Simulation summary

| crystal | space group | case | functional | remark | result |
|---|---|---|---|---|---|
| one Ir atom on free-standing monolayer 1H-WS2 with two neighbouring empty S columns | - | where it lands | r²SCAN+rVV10 | - | QTAIM charge of Ir -0.49 e; local magnetic moment on the Ir atom from Hirshfeld partitioning 0.61 μ_B; total magnetic moment 1 μ_B; minimum Ir–W separation 2.44 angstrom |
| pristine iridium (111) substrate | - | surface Ir atom (bonded to 9 Ir, and to W of the adsorbate; level with the adsorbate-free surface's top heavy atom) beside reacted WCl6 (split into Cl5W (on Ir) and Cl (on Ir)), θ = 0.98 nm⁻² | r²SCAN on r²SCAN+rVV10 geometries | other products may be lower | Bader atomic charge q(Ir) in the electronic ground state -0.18 e; final-state partial charge on Ir from Bader analysis, including the charge of the core hole -0.33 e |
| tetragonal titanium trialuminide (TiAl3) | I4/mmm | iridium at the aluminum position, lowest-energy inequivalent site | r2SCAN | - | q_Bader(Ir) -3.69 e; local magnetic moment on Ir 0.0 μ_B; Ω_rel -2.6 Å3; nearest Ir–Al separation 2.67 angstrom; nearest Ir–Ti separation 2.82 angstrom |
| Ir atom dissolved interstitially in amorphous HfSiO4 | - | total charge 0, sample mean over the set of cells | r2SCAN | a learned potential made the glass | Ir Bader charge, initial configuration of migration 0.08 e; total spin magnetic moment at the initial NEB endpoint 1 μ_B; distance from Ir to its nearest atom at the start of migration 2.02 angstrom; strain energy of the glass in the initial state of migration 1.46 eV |
| one iridium atom on an unsupported 1H-MoS2 monolayer with two neighbouring columns of sulfur removed | - | at its landing site | r²SCAN+rVV10 | - | QTAIM charge of Ir -0.48 e; local magnetic moment on the Ir atom from Hirshfeld partitioning 0.80 μ_B; total magnetic moment 3 μ_B; minimum Ir–Mo separation 2.41 angstrom; minimum Ir–S separation 2.47 angstrom |
| Ir atom dissolved interstitially in amorphous Ti35Al15N50 | - | relaxed from the largest voids, site-averaged | r2SCAN | a learned potential made the glass | Bader charge of Ir at its equilibrium site -1.18 e; Bader volume of Ir at its equilibrium site 24.8 Å3; magnetic moment of Ir at its equilibrium site 0.0 μ_B; nearest-neighbour distance from Ir at its equilibrium position 2.09 angstrom |
| substitutional Ir on the W site in amorphous Ru46W28N26 | - | averaged over the different sites | r2SCAN | a learned potential made the glass | QTAIM charge of Ir -0.04 e; atoms-in-molecules (AIM) volume of Ir 15.9 Å3; Ir magnetic moment 0.0 μ_B; NN distance around Ir 2.05 angstrom |
| substitutional Ir on the Ta site in amorphous TaB2 | - | averaged over the different sites | r2SCAN | a learned potential made the glass | QTAIM charge of Ir -0.59 e; atoms-in-molecules (AIM) volume of Ir 16.7 Å3; Ir magnetic moment 0.0 μ_B; NN distance around Ir 2.14 angstrom |
| Ir atom dissolved interstitially in amorphous Cu50Ta50 | - | relaxed from the largest voids, site-averaged | r2SCAN | a learned potential made the glass | Bader charge of Ir at the saddle point of the lowest-barrier hop -1.40 e; VB(Ir) at the TS of the lowest-Ea hop 20.0 Å3; atomic magnetic moment of Ir at the saddle of the minimum-barrier hop 0.0 μ_B; nearest-neighbour distance of Ir at the saddle point of the lowest-barrier hop 2.44 angstrom |
| substitutional Ir on the Ta site in amorphous Ta40W35Si25 | - | averaged over the different sites | r2SCAN | a learned potential made the glass | QTAIM charge of Ir -1.37 e; atoms-in-molecules (AIM) volume of Ir 19.7 Å3; Ir magnetic moment 0.0 μ_B; NN distance around Ir 2.45 angstrom |
| substitutional Ir on the W site in amorphous W36Si14N50 | - | averaged over the different sites | r2SCAN | a learned potential made the glass | QTAIM charge of Ir -0.33 e; atoms-in-molecules (AIM) volume of Ir 18.4 Å3; Ir magnetic moment 0.0 μ_B; NN distance around Ir 2.12 angstrom |
| cubic aluminium (Al) | Fm-3m | (111) cleavage with Ir replacing Al atoms at the fracture plane, iridium sheet concentration 3.63/nm², equivalent to 1 in every 4 primitive planar cells, neutral supercell, split at an interlayer distance of 2.30 Å and then relaxed, Ir on the exposed face | r2SCAN | - | q_Bader(Ir) -3.21 e; nearest Ir–Al separation 2.541 angstrom; vertical position of Ir with respect to the outermost host atom (positive outward) -0.32 angstrom |